| formula | symmetry | system | method | remark | result |
|---|---|---|---|---|---|
| RuPt2Al4 | R-3m | (11-20) surface plane, d_slab = 10.5 Å | PBEsol | - | E_surf 1.89 J/m2 |
| B19 WIr | - | - | HSE06 | - | calculated band gap E_g 0.00 eV |
| Hf2Cr3Al | R-3m | - | AM05 | - | N(E) within ~0.4 eV of E_F 1.127 states/eV per atom |
| NbS2 | - | Se substituting for S in a sheet, 1 in 24 | MACE-MPA-0 (machine-learned potential) | doubtful: the cells may differ in a second way, such as a distortion that only some of them made, so their differences needn't come from the stated change | ΔE_sub 0.26 eV |